Computed values

[DFT-HSE06] InAg2 in Cmcm: calculated energy gap = 0.00 eV
[DFT-r2SCAN] Sn2CaSe3 in P-3m1: calculated energy gap = 0.54 eV